Computed values

Within r2SCAN + T-matrix and Boltzmann transport, Ge on Si's site in 4H-SiC (space group P63mc) (4H polytype, hexagonal (h) Si site, neutral, 1e20 defects/cm³, averaged over directions) (remark: this method missed its lab check) is found to have a lattice thermal conductivity at 300 K (with only the defect's mass change) of 229 W/(m K) and a lattice thermal conductivity at 300 K (with only the defect's force-constant change) of 411 W/(m K).